Calculations on Hf on Si's site in β-Si3N4 (P63/m) (neutral) with r2SCAN + T-matrix (remark: not checked against measurements; this method makes the pure crystal's conductivity far too high) yield a phonon-scattering resonance frequency f$_{res}$ of 2.7 THz. Calculations on zinc incorporated on the carbon sublattice (Zn$_\text{C}$) in 4H-silicon carbide (P6$_3$mc, hexagonal) (4H, C(h) site, charge state +1, 3 unpaired electrons) with HSE06 (partly with r2SCAN force constants) + T-matrix (remark: not checked against measurements; the defect's scattering is probably a little low; a weak resonance can come from the cell's size; leaves out scattering by the defect's spin or reorientation; from a small supercell, whose images affect the defect strongly) yield a phonon-scattering resonance frequency f$_{res}$ of 4.0 THz. With r2SCAN + T-matrix, we obtain for phosphorus incorporated on the arsenic sublattice (P$_\text{As}$) in ZB gallium arsenide (electrically neutral) (remark: not checked against measurements) a phonon-scattering resonance frequency f$_{res}$ of 3.5 THz. With HSE06 (partly with r2SCAN force constants) + T-matrix, we obtain for germanium at a substitutional site (Ge$_\text{Si}$) in diamond cubic silicon (Fd$\bar{3}$m, cubic) (electrically neutral) (remark: not checked against measurements) a phonon-scattering resonance frequency f$_{res}$ of 3.3 THz. With PBEsol (partly with r2SCAN force constants) + T-matrix, we obtain for boron incorporated on the silicon sublattice (B$_\text{Si}$) in zinc-blende Ge$_{0.5}$Si$_{0.5}$ (F$\bar{4}$3m, cubic) (ordered model, q = -1) (remark: not checked against measurements; the real, disordered material conducts heat much less well) a phonon-scattering resonance frequency f$_{res}$ of 4.4 THz. Calculations on silver at a substitutional site (Ag$_\text{C}$) in cubic diamond (carbon) (charge-neutral, N↑ − N↓ = 3) with PBEsol (partly with r2SCAN force constants) + T-matrix (remark: not checked against measurements; leaves out scattering by the defect's spin or reorientation; from a small supercell, whose images affect the defect strongly) yield a phonon-scattering resonance frequency f$_{res}$ of 5.3 THz. With PBEsol (partly with r2SCAN force constants) + T-matrix, we obtain for Cr on B's site in cubic BAs (F-43m) (charge +1, 2 unpaired electrons) (remark: not checked against measurements; leaves out scattering by the defect's spin or reorientation; from a small supercell, whose images affect the defect strongly) a phonon-scattering resonance frequency f$_{res}$ of 2.8 THz. With HSE06 (partly with r2SCAN force constants) + T-matrix, we obtain for arsenic incorporated on the aluminum sublattice (As$_\text{Al}$) in zinc-blende aluminum phosphide (F$\bar{4}$3m, cubic) (electrically neutral) (remark: not checked against measurements; from a small supercell, whose images affect the defect strongly) a phonon-scattering resonance frequency f$_{res}$ of 2.4 THz. With PBEsol (partly with r2SCAN force constants) + T-matrix, we obtain for F on O's site in α-Al2O3 (R-3c) (charge -1, F relaxed off the site, like an interstitial beside a vacancy) (remark: not checked against measurements; the defect's scattering is probably a little low; a weak resonance can come from the cell's size) a phonon-scattering resonance frequency f$_{res}$ of 2.9 THz. With r2SCAN + T-matrix, we obtain for interstitial Si in wurtzite AlN (P63mc) (charge +4) (remark: not checked against measurements; the defect's scattering is probably a little low; a weak resonance can come from the cell's size; rough, as an atom is too loosely held to be harmonic) a phonon-scattering resonance frequency f$_{res}$ of 1.9 THz. Calculations on Au on Mg's site in MgO (Fm-3m) (charge +1, 2 unpaired electrons) with PBEsol (partly with r2SCAN force constants) + T-matrix (remark: not checked against measurements; the defect's scattering is probably a little low; a weak resonance can come from the cell's size; leaves out scattering by the defect's spin or reorientation) yield a phonon-scattering resonance frequency f$_{res}$ of 3.4 THz. With PBEsol (partly with r2SCAN force constants) + T-matrix, we obtain for carbon at a substitutional site (C$_\text{Ge}$) in diamond-cubic germanium (Fd$\bar{3}$m, cubic) (electrically neutral) (remark: not checked against measurements; the host's gap nearly or wholly closes in this functional; sensitive to a small gap between the defect's levels) a phonon-scattering resonance frequency f$_{res}$ of 3.5 THz.